Crystal  System  Functional  Remark  Result
SiO2-covered Si3N4  interstitial O (charge -2; 3.2 Å into the amorphous Si3N4 from the interface; nearest its centre are O at 0.0 Å, Si at 1.6 Å and Si at 1.7 Å) in a stack  PBEsol on HSE06 geometries  atoms' shifts narrowly missed their lab check; one small model of the interface; not converged with the cell's size  defect-induced N 1s core-level binding energy shift (initial-state approximation, single atom at 2.7 Å from the defect centre, higher-valued of 2 groups there) -1.14 eV; initial-state shift in the 1s binding energy of one nitrogen atom caused by the defect centered 2.8 Å away -1.07 eV; initial-state shift in the 2p binding energy of one silicon atom caused by the defect centered 2.8 Å away -1.59 eV; initial-state shift in the 1s binding energy of one oxygen atom caused by the defect centered 3.0 Å away -0.89 eV; initial-state Si 2p core-level shift (CLS) in binding energy due to the defect for a single atom at 3.0 Å from its centre (lower in value of 2 inequivalent sites there) -0.88 eV; defect-induced Si 2p core-level binding energy shift (initial-state approximation, single atom at 3.0 Å from the defect centre, higher-valued of 2 groups there) -0.82 eV
Si3N4/Al0.25Ga0.75N stack with interfaces on the polar Al0.25Ga0.75N faces  N dangling bond (backed by two Si and one Al) with Se in place of the N (charge +2; 1.4 Å into the amorphous Si3N4 from the interface at the metal face (0001) of Al0.25Ga0.75N; nearest its centre are Se at 0.0 Å, Si at 2.3 Å and Si at 2.3 Å) in a stack  PBEsol on HSE06 geometries  atoms' shifts narrowly missed their lab check; one small model of the interface; includes a wider rearrangement of the stack; its carriers may lie in a trap of the stack's own; a bond of the stack has broken  defect-induced N 1s core-level binding energy shift (initial-state approximation, single atom at 3.2 Å from the defect centre, higher-valued of 2 groups there) 0.71 eV; defect-induced ΔE_B(N 1s) (initial state, one atom 3.3 Å from the defect center, 3rd highest of 3 distinct values there) 0.59 eV; defect-induced chemical shift of the nitrogen 1s binding energy (initial state, one atom, 2nd highest value among 3 environments at 3.3 Å from the defect centre) 1.01 eV; initial-state N 1s core-electron binding energy shift (ΔCEBE) induced by the defect on one atom lying 3.3 Å from its centre, the highest in value of 3 classes at that radius 1.13 eV; initial-state shift in the 2p binding energy of one silicon atom caused by the defect centered 3.3 Å away 0.71 eV; initial-state N 1s core-level shift (CLS) in binding energy due to the defect for a single atom at 3.4 Å from its centre (lower in value of 2 inequivalent sites there) 0.63 eV
Si3N4/GaN stack with interfaces on the polar GaN faces  N vacancy (charge +1; 4.0 Å into the amorphous Si3N4 from the interface at the N face (000-1) of GaN; nearest its centre are Si at 1.3 Å, N at 2.1 Å and Si at 2.1 Å) in a stack  PBEsol on HSE06 geometries  atoms' shifts narrowly missed their lab check; one small model of the interface  initial-state shift in the 1s binding energy of one nitrogen atom caused by the defect centered 3.2 Å away 0.62 eV; initial-state shift in the 2p binding energy of one silicon atom caused by the defect centered 3.2 Å away 0.29 eV; initial-state shift in the 2p binding energy of one silicon atom caused by the defect centered 3.3 Å away 0.31 eV; initial-state shift in the 2p binding energy of one silicon atom caused by the defect centered 3.4 Å away 1.05 eV